Computed values

Ru(CH2CCH2) adsorbed on the Ru (0001) facet; rev-vdW-DF2 (remark: this method missed its lab check); formation energy relative to Ru(s), CH4(g) and H2(g): 3.52 eV